Calculated properties

- Sr₂CuF₈ (No. 12): r2SCAN logarithmic derivative of the magnetic moment with respect to volume 0.04, bulk modulus under hydrostatic loading 59.0 GPa